DFT results

Crystal & Case & Functional & Remark & Result \\
\hline
bare Cu(111) surface & reaction [C4H10N]* + Hf(NMe2)4 → NMe2* + [C4H10N]Hf(NMe2)3 (Hf(NMe2)4 = tetrakis(dimethylamido)hafnium) at a full inhibitor layer of butylamine (bound by BuNH2 → C4H10N* + ½ H2; 6.1 per nm²), 1.48 nm² supercell, gas pressure 10 Pa & transition-state theory on r²SCAN+rVV10 & not checked against measurements; a surface atom is drawn up, over an unknown barrier; an inhibitor lifts off the surface, over an unknown barrier; from a constrained structure, not a true saddle; includes a rearrangement of the surface; the top may be a constrained point on the way into the layer; with estimated vibrations & Arrhenius activation energy for reaction from the adsorbed state (250 °C) 3.41 eV; log₁₀ of the Arrhenius prefactor for the surface reaction starting from the adsorbed state, in s⁻¹, at 250 °C 9.9; base-10 logarithm of the unimolecular rate constant from the adsorbed state in s⁻¹ at 250 °C -22.9; log10 of the reaction probability at 250 °C -38.5 \\
methylated amorphous SiO2 (a model of SiOCH), with 2.8 Si-CH3 and 1.4 OH per nm² & reaction O-H* + Hf(OiPr)4 → O-Hf(OiPr)3* + iPrOH (Hf(OiPr)4 = tetraisopropoxohafnium), 1.45 nm² cell, gas at 10 Pa & transition-state theory on rev-vdW-DF2//r²SCAN+rVV10 & this method missed its lab check on sticking probabilities; one patch of a glass that a learned potential made; the slab may have a lower form & Arrhenius activation energy for reaction from the adsorbed state (250 °C) 0.07 eV; base-10 logarithm of the unimolecular rate constant from the adsorbed state in s⁻¹ at 250 °C 12.4; log10 of the backward rate constant (s⁻¹) at 250 °C 7.5; log10 of the reaction probability at 250 °C -0.1 \\
bare TiN(100) & reaction [C4H10O3P]* + Ru(dmbd)(CO)3 → [C4H10O3P]Ru(dmbd)(CO)2* + CO (Ru(dmbd)(CO)3 = tricarbonyl(2,3-dimethylbutadiene)ruthenium) at a full inhibitor layer of butylphosphonic acid (bound by BuPO3H2 → PC4H10O3* + ½ H2; 5.6 per nm²), 1.78 nm² cell, gas at 10 Pa & transition-state theory on rev-vdW-DF2//r²SCAN+rVV10 & not checked against measurements; from a constrained structure, not a true saddle; with estimated vibrations & Arrhenius activation energy for reaction from the adsorbed state (250 °C) 7.63 eV; base-10 logarithm of the unimolecular rate constant from the adsorbed state in s⁻¹ at 250 °C -62.4; log10 of the reaction probability at 250 °C -78.2 \\
(0001) surface of β-Si$_{3}$N$_{4}$ with 6.0 OH and 6.0 NH groups per square nanometre & reaction O-H* + Ru(EtCp)(NC4H4) → O-Ru(EtCp)* + pyrrole (Ru(EtCp)(NC4H4) = (ethylcyclopentadienyl)(pyrrolyl)ruthenium), 1.50 nm² supercell, gas pressure 10 Pa & transition-state theory on optB88-vdW//r²SCAN+rVV10 & r2SCAN+rVV10 missed its lab check on sticking probabilities; the slab has a lower form & Arrhenius activation energy for reaction from the adsorbed state (250 °C) 1.08 eV; base-10 logarithm of the unimolecular rate constant from the adsorbed state in s⁻¹ at 250 °C 2.7; log10 of the backward rate constant (s⁻¹) at 250 °C 9.8; log10 of the reaction probability at 250 °C -6.6 \\